DFT results

When AgSi2BO6 (space group C2/c) is calculated with hybrid DFT (HSE06), the calculated band gap is 4.55 eV.